V_O near the SiO2/Al0.25Ga0.75N interface on the polar faces of Al0.25Ga0.75N, 3.0 Å into the amorphous SiO2 from interface 1, the metal face, (0001), of Al0.25Ga0.75N against SiO2, total charge 0, reaction: Si-Si + a free H atom → Si• + H-Si, or a bridge of H / RPBE (remark: one path at one site in one model; not checked against measurements) / energy of the initial state relative to the neutral site alone and a free H atom: 0.16 eV / energy of the transition state relative to the neutral site alone and a free H atom: 0.43 eV / energy of the final state relative to the neutral site alone and a free H atom: -0.53 eV
normal Si-O bond near the interface of a-SiO2 on beta-Ga2O3(-201), 1.7 Å into the amorphous SiO2 from interface 1, total charge 0, reaction: Si-O + a free H atom → Si• + H-O / LC-ωPBE (remark: one path at one site in one model; the bonds that change differ from those named; an end point may not be fully relaxed; the path dips below its start; the reactants have a lower arrangement; not checked against measurements) / energy of the initial state relative to the neutral site alone and a free H atom: 0.38 eV
an O vacancy near the interface of SiO2 on Si(110), 5.0 Å into the amorphous SiO2 from interface 1, total charge 0, reaction: Si-Si + a free H atom → Si• + H-Si, or a bridge of H / LC-ωPBE (remark: one path at one site in one model; not checked against measurements) / energy of the initial state relative to the neutral site alone and a free H atom: 0.11 eV / energy of the transition state relative to the neutral site alone and a free H atom: 1.61 eV / energy of the final state relative to the neutral site alone and a free H atom: -1.50 eV
a regular Si-N bond near the interface of Si3N4 on the polar faces of Al0.25Ga0.75N, 1.1 Å into the amorphous Si3N4 from interface 2, the N face, (000-1), of Al0.25Ga0.75N against Si3N4, total charge 0, reaction: among the atoms of Si-N + a free H atom, a step that forms N-H / RPBE (remark: one path at one site in one model; an end point may not be fully relaxed; the start is hardly a minimum; not checked against measurements) / energy of the initial state relative to the neutral site alone and a free H atom: -0.06 eV